{"formula": "W2VSe6", "sg": "No. 12", "xc": "HSE", "maximum local spin moment [μ_B]": 1.340}
{"formula": "VMn3", "sg": "No. 221", "xc": "LDA", "near-Fermi-level density of states (DOS, window half-width ≈ 0.2 eV) [states/eV per atom]": 1.514, "average vF [10⁵ m/s]": 3.581}
{"formula": "Hf2SnO", "sg": "No. 43", "case": "at 2 GPa", "xc": "HSE", "calculated band gap [eV]": 0.00}
{"formula": "CdPt2Al", "sg": "No. 123", "xc": "WC", "near-Fermi-level density of states (DOS, window half-width ≈ 0.2 eV) [states/eV per atom]": 0.316, "average vF [10⁵ m/s]": 7.642}
{"formula": "La2Te2S", "sg": "No. 166", "case": "+3% equibiaxial strain in (0001)", "xc": "TASK", "calculated Eg (direct) [eV]": 2.377}
{"formula": "FeMoSe4Cl", "sg": "No. 129", "xc": "HSE", "near-Fermi-level density of states (DOS, window half-width ≈ 0.4 eV) [states/eV per atom]": 0.324, "maximum local spin moment [μ_B]": 3.402}
{"formula": "V2Si5C7", "sg": "R3m", "xc": "GGA-PBEsol", "near-Fermi-level density of states (DOS, window half-width ≈ 0.4 eV) [states/eV per atom]": 0.307, "spin polarisation of the electronic states near the Fermi level [%]": 6.86, "maximum local spin moment [μ_B]": 0.289}
{"formula": "ordered Ga0.75Al0.25P0.25Sb0.75", "sg": "No. 160", "case": "+1% equibiaxial strain in (0001)", "xc": "HSE", "calculated band gap [eV]": 0.00}